Calculated properties

We ran r²SCAN on ordered W0.5Mo0.5N (space group P63/mmc) ((0001)-plane biaxial strain: +3%) and found that its ε_⊥ (normal to the (0001) plane) is -1.694 %.

We ran GGA-PBE on ordered LiTa0.5Nb0.5O3 (space group R3) ((0001)-plane biaxial strain: -0.75%) and found that its ε_⊥ (normal to the (0001) plane) is 0.218 %.

We ran r²SCAN on BaPb3 (space group R-3m) ((0001)-plane biaxial strain: -1.5%) and found that its ε_⊥ (normal to the (0001) plane) is 0.861 %.

We ran r²SCAN on Nb2W3C2N3 (space group P-6m2) (+1% biaxial strain in the (0001) plane) and found that its ε_⊥ (normal to the (0001) plane) is -0.403 %.

When ordered CdS0.5Se0.5 (space group P3m1) ((0001)-plane biaxial strain: -4.5%) is calculated with GGA-PBEsol, the ε_⊥ (normal to the (0001) plane) is 4.151 %.

We ran PBE+D3(BJ) on NbWO4 (space group P-6m2) ((0001)-plane biaxial strain: +1.5%) and found that its ε_⊥ (normal to the (0001) plane) is -0.654 %.

When T2-MgAl2C2 (space group P-3m1) (-1.2% biaxial strain in the (0001) plane) is calculated with GGA-PBEsol, the ε_⊥ (normal to the (0001) plane) is 0.517 %.

When VNbCN (space group P3m1) (+1.5% biaxial strain in the (0001) plane) is calculated with r²SCAN, the ε_⊥ (normal to the (0001) plane) is -0.705 %.